Simulation summary

compound & space group & system & functional & remark & result \\
\hline
tetragonal Hf3Ru2Pt & P4/mmm, no. 123 & keeping the Hf3Ru2Ni lattice & r²SCAN & - & lowest optical phonon at the zone centre (negative if imaginary) 66.99 cm⁻¹ \\
monoclinic Hg4O2TeS & Cm, no. 8 & - & HSE & - & formation energy -0.1 eV/atom \\
hexagonal Zr5Ta & P-62m, no. 189 & - & GGA-PBEsol & doubtful: the cell is unstable against strain in DFT & elastic constant C11 -27.61 GPa; elastic constant C12 259.2 GPa; elastic constant C13 87.19 GPa; elastic constant C33 189.6 GPa; elastic constant C44 12.00 GPa \\
L10 NiFe & - & - & LDA & doubtful & mean Fermi velocity 3.571 10⁵ m/s \\
orthorhombic Mn3FeRu2Ni3Ga3 & Imm2, no. 44 & - & r²SCAN+rVV10 & - & magnetic moment 1.0 μB/atom \\
tetragonal Ca4Bi2O & I4/mmm, no. 139 & sheared by +1.5% between the [100] and [001] axes & HSE & - & calculated smallest direct gap 1.794 eV; energy relative to the unstrained cell 0.511 meV/atom; shear stress 0.411 GPa \\
Ba2Al3Sn & Pmm2 & on the lattice of Ba2Ga3Sn & rSCAN & - & calculated band gap 0.0 eV \\
trigonal ordered Ga0.5Al2.5N2P & P3m1, no. 156 & - & MS1 & doubtful: it includes the strain energy of another functional's geometry & formation energy -0.9 eV/atom \\